DFT results

compound  symmetry  functional  average volume per atom [Å³ per atom]
In4AuSbAs4  Imm2  GGA-PBEsol  28.4